Calculated properties

| compound | space group | case | theory | result |
|---|---|---|---|---|
| monoclinic GeO6SnZn2 | No. 12 | - | DFT (PBEsol) | crystal density 6.053 g/cm^3; average nearest-neighbour interatomic distance 1.915 Å; cell parameter a 11.54 Å; b-axis length 3.110 Å; lattice parameter c 6.606 Å; lattice angle β of the conventional cell 104.7 ° |
| rhombohedral ClLuPSc | No. 160 | (11-20) surface plane, 7.6-Å-thick slab | MACE-MPA-0 (machine-learned potential) | surface energy γ 0.94 J/m^2 |
| monoclinic MgNiTe4 | No. 14 | (001) surface plane, 6.7-Å-thick slab | DFT (PBEsol) | density of states N(E) averaged over approximately EF ± 0.2 eV 0.350 states/eV per atom |
| tetragonal sodium orthovanadate | No. 121 | titanium substituting for vanadium (Ti_V), substituted fraction x = 1/4 | PBE0+D3(BJ) | calculated largest eigenvalue gap in the neighborhood of the Fermi level 4.437 eV; calculated highest occupied to lowest unoccupied eigenvalue gap 1.652 eV; total spin magnetic moment of the cell 1 μB; largest atomic spin magnetic moment 0.243 μB |